First-principles data

Within r²SCAN+rVV10, the Mg-Sn-Bi compound Mg2SnBi [P4/mmm] is found to have a DOS at the Fermi level of 0.40 per eV per atom. LaMnGe3 [P63/mmc] was studied in r2SCAN, where its lanthanum 5d occupation number per atom equals 2.2, its barycentre of the filled part of the La 5d band referenced to the Fermi energy equals -3.49 eV, its lanthanum 4f occupation number per atom equals 0.2, its barycentre of the filled part of the La 4f band referenced to the Fermi energy equals -1.59 eV, its manganese 3d occupation number per atom equals 5.7 and its barycentre of the filled part of the Mn 3d band referenced to the Fermi energy equals -2.91 eV. Within r²SCAN+rVV10, C14H10N4O6 [P21/c] is found to have a mean C Bader volume of 9.9 Å3, a mean H Bader volume of 5.1 Å3, a mean O Bader volume of 15.8 Å3 and a mean N Bader volume of 9.3 Å3. Within r2SCAN, RaPtH6 [R-3m] is found to have a me* of 0.47 m_e. Ag2As2O7 [C2/c] was studied in r²SCAN shifted to the HSE06 gap, where its calculated offset of the absorption onset above the band gap equals 0.04 eV, its direct absorption onset at α = 10 μm⁻¹ equals 2.21 eV, its α at 589 nm (direct transitions only) equals 0.00 per μm and its ideal PCE at 0.5 μm absorber thickness (direct transitions only) equals 18.0 %. Within r2SCAN, the Sc-Hf-Pd compound Sc5HfPd6 [Immm] is found to have a DOS at the Fermi level of 0.68 per eV per atom. Within r2SCAN, the Mg-Hf-Au-In compound MgHfAuIn [P4mm] is found to have a real part ε1 of the complex permittivity for 633 nm light of -3.0 and an imaginary part of the relative permittivity at 633 nm of 22. fcc LaH3 was studied in r2SCAN, where its mean La Bader volume equals 19.5 Å3 and its mean H Bader volume equals 7.9 Å3. CdGa2Br2Cl6 [P-3] was studied in r²SCAN+rVV10, where its nearest-neighbour bond length d(Ga–Cl) equals 2.23 angstrom, its nearest-neighbour bond length d(Ga–Br) equals 2.25 angstrom and its nearest-neighbour bond length d(Cd–Cl) equals 2.64 angstrom. Within r2SCAN, Zr4AgAuN2 (zirconium silver gold nitride) [Amm2] (remark: metallic, and in good metals electrons carry most of the heat) is found to have a Pugh's ratio B/G of 2.13, a P-wave velocity VP of 5.45 km s⁻¹, a S-wave velocity VS of 2.93 km s⁻¹, a mean sound velocity vm of 3.27 km s⁻¹, a TD of 386 K and an amorphous limit of the lattice thermal conductivity of 0.99 W/(m K). Within r2SCAN, the Mg-Pd-In compound Mg2Pd2In [Immm] is found to have a DOS at the Fermi level of 0.33 per eV per atom. Within r2SCAN, the Hf-Co-Pt compound Hf4CoPt [I422] is found to have a DOS at EF with SOC of 0.77 per eV per atom and an atomization energy per atom with SOC of 6.15 eV atom⁻¹.